Simulation summary

## non-crystalline Ga-Zn oxide of metal composition Ga:Zn = 1:2, O atom (neighbours Ga at 1.90 Å (which has 4 O), Ga at 2.00 Å (5 O), Zn at 2.03 Å (4 O), Zn at 2.09 Å (4 O)), no defects, quench #4, broadening = 1 eV, energy calibrated to expt. ZnO peak
r2SCAN with a full core hole results
remark: not checked against measurements; a learned potential made the glass
X-ray absorption cross-section σ at O K-edge peak 1 of 2: 1.06 Mb
O K-edge absorption cross section at the 2nd of 2 peaks: 1.00 Mb

## O_i defect in amorphous In-Ga oxide, cation ratio In:Ga = 1:5, at the position where it settles into a peroxide moiety at charge 0, one O bridging Ga atoms at 2.00 and 2.09 Å, the other bridging Ga atoms at 1.87 and 1.99 Å
HSE06 results
remark: a learned potential made the glass; not checked against measurements, and a related check on crystals missed; one site in one model; includes a lasting rearrangement of the glass
(0/-2) level relative to the valence band maximum: 1.84 eV

## amorphous In-Ga-Zn oxide (In:Ga:Zn = 3:1:2), In atom (with a share of the trapped electrons; neighbours O at 2.03, 2.13, 2.13, 2.30 and 2.40 Å; nearest metal In at 2.90 Å; 2.17 Å from the defect) at an O vacancy (charge 0; the missing O was bonded to 4 In; nearest metals In at 2.0 Å, In at 2.1 Å, In at 2.2 Å, In at 2.6 Å and Ga at 3.5 Å)
LAK on r2SCAN geometries results
remark: such values missed their lab check, which had only other elements; a learned potential made the glass; includes a lasting rearrangement of the glass
¹¹⁵In NMR quadrupolar coupling parameter C_Q: 299 MHz
ηQ: 0.60

## 3C-SiC, interstitial Co (Co_i), charge state -1, free-carrier scattering neglected, defect concentration 1 × 10²⁰ cm⁻³
r2SCAN + T-matrix and Boltzmann transport results
remark: this method missed its lab check on dopants that give free carriers; the defect's scattering is probably a little low; may not be converged in the phonon mesh
κph at room temperature for a 20 nm phonon-boundary scattering length: 30.6 W/mK
κph at room temperature for a 100 nm phonon-boundary scattering length: 67.3 W/mK
κph at room temperature for a 1000 nm phonon-boundary scattering length: 111 W/mK

## antimonselite (Sb2Se3), interstitial W (W_i)
r2SCAN+rVV10 results
Q_Bader(W), q = +6: 1.45 e
Q_Bader(W), q = +5: 1.39 e
Q_Bader(W), q = +4: 1.30 e
Q_Bader(W), q = +3: 1.17 e
Q_Bader(W), q = 0: 0.94 e
Q_Bader(W), q = -1: 0.91 e

## isolated H adatom on single-layer hexagonal BN
r2SCAN+rVV10 results
adatom–N bond length (shortest) at the lowest-barrier diffusion transition state: 2.93 Å
zTS − z_top(clean) for the lowest-barrier hop: 2.62 Å
Bader charge at the saddle point of the lowest-barrier hop: 0.00 e
absolute Hirshfeld spin moment of the adatom at the saddle point of the easiest hop: 0.90 Bohr magnetons

## amorphous In-Zn oxide (In:Zn = 5:1), O atom (bonded to 4 In at 2.08 to 2.24 Å), defect-free, quenched sample 3
r2SCAN results
remark: such values missed their lab check; a learned potential made the glass
¹⁷O quadrupole coupling C_Q (eQV_zz/h): 1.08 MHz
ηQ: 0.77

## non-crystalline Ga-Zn oxide of metal composition Ga:Zn = 2:1, Ga atom (bonded to 4 O; 3.00 Å from the defect) at an O vacancy holding two H (charge 0; as two H on metals; the missing O was bonded to 2 Ga and 1 Zn; nearest metals Ga at 1.7 Å, Zn at 1.8 Å, Ga at 2.1 Å, Ga at 3.0 Å and Ga at 3.3 Å)
r2SCAN results
remark: such values missed their lab check; a learned potential made the glass
nuclear quadrupole coupling constant C_Q of ⁷¹Ga: 13.3 MHz
ηQ: 0.30

## amorphous oxide with a metal composition of In:Ga:Zn = 2:1:2, O atom (bonded to 3 In and 1 Zn; to 2 In and 2 Zn without the defect; 1.90 Å from the defect) at an O vacancy (charge +2; the missing O was bonded to 2 In and 1 Zn; nearest metals In at 1.7 Å, In at 2.4 Å, Zn at 2.8 Å, Ga at 3.1 Å and Zn at 3.5 Å)
HSE06 on r2SCAN geometries results
remark: such values missed their lab check; a learned potential made the glass; the sign means little, as η is near 1
¹⁷O quadrupole coupling C_Q (eQV_zz/h): -4.11 MHz

## TiC (Fm-3m), Fe migration by the vacancy mechanism, on Ti's site, paired with a vacancy of Ti
r2SCAN results
remark: not checked against measurements
solute–vacancy binding energy (positive = attractive): 0.74 eV

## monolayer MoS2 on a polar monolayer of α-In2Se3-type Al2Se3, 2×2 on √3×√3 cells, rotated by 30°, the polar layer strained to fit, the polar layer's dipole away from MoS2, which lies on its sixfold side
optB86b-vdW results
remark: not checked against measurements; sensitive to the choice of valence shells
layer-layer binding energy: 19.48 meV Å⁻²
interlayer separation measured between the facing planes of atoms: 3.390 Å

## a-InGaZnO4 surface at a coverage of 6.9 OH/nm², band of the O-H stretch of hydrogen-bonded OH bonded to Ga and In (one mode per cell) at the reacting site after the step O-ZrCl3* + H2O → O-ZrCl2(OH)* + HCl (earlier: ZrCl4 binds at O-H and loses Cl as HCl), computational cell 1.2 nm² in area
PBEsol results
remark: not checked against measurements; one small patch, and a learned potential made the glass; other bonds also changed, which the equation doesn't show; the product may have lower forms
out-of-plane IR intensity per cell: 18 km/mol